First-principles data

DFT-r2SCAN run on TiCoNiIn (F-43m, cubic) finished: formation energy = -0.33 eV per atom
DFT-r2SCAN run on ScFe2Al10 (Cmcm, orthorhombic) finished: permittivity at 633 nm (ε1) = 3.0, permittivity at 633 nm (ε2) = 30
DFT-r2SCAN run on MnPt6Cu (Fm-3m, cubic) finished: volume = 14.7 Å³ per atom
r²SCAN+U run on Li2CuBr4 (C2/m) finished: quadrupole coupling size (Cu) = 64.6 MHz, highest NQR line (Cu) = 32.3 MHz